GGA-PBE gives half-Heusler TiCoSb (F-43m) an atomic volume of 17.0 A^3/atom.